DFT results

AlCo2YC (Cmcm), Hf_Y, 1 in 6 | r2SCAN | substitution energy 0.36 eV
Ag2Cu (P4/mmm), neutral N interstitial, 24-atom cell | vdW-DF-C09 | density of electronic states g(E) within roughly 0.4 eV on either side of the Fermi level 0.305 states/eV per atom
GaNbTa (Fmm2) | r2SCAN | D_calc 11.15 g/cc | nearest-neighbor distance averaged over all atoms 2.816 Å | average distance between Nb and its 10 nearest neighbours 2.844 Å | average distance between Ta and its 10 nearest neighbours 2.844 Å
Rh3Ti (Pm-3m) | HSE06 | density of electronic states g(E) within roughly 0.4 eV on either side of the Fermi level 0.590 states/eV per atom
Co4Rh3Ru5 (P3m1), Cu_Co (next to 6 Co, 3 Rh and 3 Ru), 25% Cu | PBEsol+DMFT | largest screened d-shell local moment in the paramagnetic phase 0.920 Bohr magnetons | largest instantaneous d-electron local moment 1.686 Bohr magnetons
Ta5W2 (R-3m) | PET-OMAD-S (machine-learned potential) | bulk modulus B_0 200 GPa
ordered WSe0.5Te1.5 (Pm), atomically thin sheet, 1 layer | r²SCAN+D3(BJ) | cleaving energy 0.39 J/m2
Nb3TaHf4N8 (Pm), Ta_Nb^× (site 3 of 3), 32-atom cell, from the pure elements | r2SCAN | E_form 0.14 eV
AgCa2NaBr6 (R3), Mg_Ca (site 1 of 2), 1 in 6 | HSE06 (remark: doubtful: it includes the strain energy of another functional's geometry) | substitution energy 1.95 eV
TaRu (Cmmm), (110) surface, 9.0 Å film | HSE06 | calculated VBM–CBM gap 0.00 eV
CuAu4(101) slab (I4/mmm), 11.3 Å film | MACE-MPA-0 (machine-learned potential) | surface energy σ 0.95 J/m2 [expt.: Cu0.2Au0.8 (alloy): mean surface energy 1.14 J/m² (1123 K)]
ordered WS1.5Te0.5 (Cm), atomically thin sheet, 1 layer | r²SCAN+D3(BJ) (remark: doubtful) | VBM depth below vacuum 6.00 eV
YLa2Mg (P4mm), Y_La^× (next to 8 La and 4 Y), 32-atom cell, from the pure elements | r2SCAN | E_form 0.07 eV
WLaB4 (Cmmm) | r2SCAN | calculated VBM–CBM gap 0.00 eV
ScK3H6 (C2/m) | LDA (remark: doubtful) | hole conductivity effective mass (directional harmonic mean) 1.680 m0
S (sulphur) (P3_221) | M08-SO | calculated largest E_g near the Fermi energy 5.814 eV | calculated HOMO-LUMO gap 5.814 eV [expt.: S (Fddd): band gap 2.6 eV (300 K)]